Computed values

Calculations on chlorine-assisted abstraction HCOOH* + Cl* → HCOO* + HCl* on Rh(211) precovered with 5.6 Cl per nm² (slab cell with a surface area of 1.07 nm²) with harmonic transition-state theory on rev-vdW-DF2 (remark: this method missed its lab check on clean surfaces' barriers; the saddle has no imaginary mode on a rigid slab) yield a log10 of the site-normalized forward rate constant in s⁻¹ at unit coverages, 200 °C of 6.8, a log10 of the site-normalized forward rate constant in s⁻¹ at unit coverages, 300 °C of 7.6, a log10 of the site-normalized forward rate constant in s⁻¹ at unit coverages, 400 °C of 8.2 and a log10 of the reverse reaction rate per site in s⁻¹ at unit coverages and 300 °C of 10.6.
Calculations on the reaction Ir(hfac)(CO)₂* → Ir(CF₃C(O)CC(CF₃)O)(CO)₂* + H* on Ir(111) precovered with 6.2 CH₃ per nm² (1.61 nm² cell, hfac: hexafluoroacetylacetonate) with harmonic transition-state theory on rev-vdW-DF2 (remark: this method missed its lab check on clean surfaces' barriers; the barrier may be too high, as the path starts above the reactants' lowest state; may be too fast, as any rise to the separated fragments isn't counted) yield a log10 of the forward rate constant in s⁻¹ at 200 °C of -10.5, a log10 of the forward rate constant in s⁻¹ at 300 °C of -6.6, a log10 of the forward rate constant in s⁻¹ at 400 °C of -3.9 and a log10 of the reactive sticking coefficient at 300 °C, neglecting site blocking by the layer of -10.9.